First-principles data

When the appearance of I⁺ from gaseous FeI(CO)₄ under electron impact (co-products: Fe(CO)₄ + 2 e⁻) is calculated with B2GP-PLYP-D3(BJ)//ωB97X-D3(BJ) (remark: not checked against measurements; includes a large, rough spin-orbit shift; a ground state's spin is unsure; spin-contaminated), the thermochemical threshold Eth(0 K) is 12.63 eV.
We ran HSE06 on Sn on In's site beside a vacancy of Se in free-standing monolayer InSe (remark: not checked against measurements) and found that its pairing energy (> 0 is attractive) for neutral pair from neutral constituents is 0.81 eV.
We ran optB88-vdW//rev-vdW-DF2 on the surface step TiCl₄* + H* ⟶ TiCl₃* + HCl* on Al₃Ti(110) terminated by Al (remark: this method puts whole depositions too far uphill) and found that its reaction energy for separately adsorbed reactants and products is 1.76 eV.
We ran r2SCAN on a freestanding NW (wire axis ∥ [100], D = 1.48 nm) of copper dialuminide (CuAl₂) (space group #140) (72 atoms per unit cell, composition Al₄₈Cu₂₄) (remark: partly reconstructed from the ideal cut) and found that its DOS at EF is 0.279 states/(eV atom).
When a hydrogen dopant on an oxygen site in HZO (HfZrO₄) (space group #2) (ordered alloy, host site 2i (neighbors: 1 × Hf, 2 × Zr, 1 × O, ⟨d⟩ = 2.20 Å)) is calculated with HSE06 (remark: the carriers may be the host's own; a charge may not be stable; this method missed its lab check on levels), the emission FWHM at 300 K for hole capture in charge state 0 is 0.61 eV.
When the reaction Si-O + HBr → Si-Br + H-O of one molecule with one Si-O bond in PSG with a 1:8 P:Si atomic ratio (modeled as Si₃₂P₄O₇₄) (lowest located in a site search for this bond type) is calculated with rev-vdW-DF2 on r2SCAN+rVV10 geometries (remark: barely checked against measurements; the glass is a bond-switching model; probably about 0.2 eV too low, to judge by coupled cluster on molecules), the transition-state energy relative to the gas-phase molecule and pristine glass is 0.61 eV.
We ran LAK on r2SCAN geometries on an O atom (bonded to 2 In and 2 Zn; 3.18 Å from the defect) at interstitial H (charge -1; as H on metal; nearest metals In at 1.8 Å, Ga at 1.8 Å, Zn at 2.8 Å, Ga at 3.0 Å and In at 3.1 Å) in amorphous In-Ga-Zn oxide (In:Ga:Zn = 2:3:1) (remark: such values missed their lab check; a learned potential made the glass; usually not the lowest form at this charge) and found that its C_Q(¹⁷O) is 2.32 MHz.
We ran ωB97M-V//r2SCAN+rVV10 on the reaction [C2H3O2]* + RuCpEt(CO)2 → [C2H3O2]Ru(C5H5)Et(CO)* + CO (RuCpEt(CO)2 = dicarbonyl(cyclopentadienyl)(ethyl)ruthenium) at a full inhibitor layer of acetic acid (bound by AcOH + NH2* → C2H3O2* + NH3; 4.3 per nm²) on amorphous Si3N4 with 4.3 NH2 and 4.3 NH per nm² (1.16 nm² cell) (remark: not checked against measurements; from a constrained structure, not a true saddle; its edge-sharing tetrahedra may be unusually reactive; one patch of a glass that a learned potential made; the slab has a lower form) and found that its ETS − E(separated reactants) is 1.31 eV and its activation barrier relative to the adsorbed state is 2.25 eV.
We ran r2SCAN on the I2 stacking fault on (0001) in BeO (space group P63mc) (under 2% tensile biaxial strain in the plane, repeated every 48 Å) (remark: not checked against measurements) and found that its calculated BGN is 0.090 eV, its valence band maximum relative to that of the perfect crystal is 0.032 eV and its conduction-band-edge shift with respect to the defect-free crystal, ΔE_CBM is -0.059 eV.
We ran RPBE on the Σ3 ATGB with boundary planes (111̄) and (1̄1̄5) and tilt axis [11̄0] in cubic rock-salt TiC (remark: not checked against measurements) and found that its σGB (grain boundary energy) is 1.990 J m-2.
We ran HSE06 ΔSCF on r2SCAN geometries on a metal with a share of the trapped electrons at interstitial H (charge -1; with two electrons trapped on metals) in a-InGaZnO (In:Ga:Zn = 1:1:2) (remark: not checked against measurements; a learned potential made the glass; some sites may ionize in a larger cell; some sites include a lasting rearrangement of the glass; most sites are probably less stable than at charge +1) and found that its 1σ scatter in ΔEB(Zn 2p) over 8 sites where the atom is Zn is 0.21 eV.
We ran ωB97M-V/SMD//B3LYP-D4 with no outer waters on Fe(C₅HF₆O₂)(H₂O)₄²⁺ (aq) (octahedral, sextet, ligand bound by 2 carbonyl O; ligand, in any protonation state: hexafluoroacetylacetonate) and found that its q_IAO(Fe) is 1.97 e, its intrinsic atomic orbital charge on the hexafluoroacetylacetonate ligand is -0.57 e, its mean IAO fragment charge per aquo ligand is 0.15 e, its IAO partial charge of the most positively charged hydrogen atom is 0.456 e and its unpaired spin population on the Fe atom is 4.37.